Compound & Symmetry & System & Functional & Workfunction [eV] \\
\hline
GaInAgLa(110) surface & No. 216 & 12.6 Å thick film & HSE06 hybrid DFT & 3.67 \\
AgW6 & - & thin (110)-oriented layer, around 8 Å thick, {521} surface in the parent cubic setting, substitutional Ta on the outermost W sites & DFT (PBEsol) & 3.83 \\